Calculated properties

Formula  Symmetry  System  Theory  V/N [Å³/atom]
InBP2  No. 160  +2.4% (0001) biaxial strain  PBE  19
SnCl4  No. 13  -  PBEsol+D3(BJ)  25